{"compound": "near-interfacial H_i defect in the a-Al₂O₃/single-layer MoS₂ heterostructure", "system": "0.3 Å into the monolayer MoS2 from interface 2, bonded to 1 O at charge +1, bonded to 1 S at charge -1", "method": "HSE06+D3(BJ)", "remark": "one site in one model; this method missed its lab check", "isotropic part of the 95Mo hyperfine tensor at the atom with the largest spin, charge state 0 [MHz]": 43.8}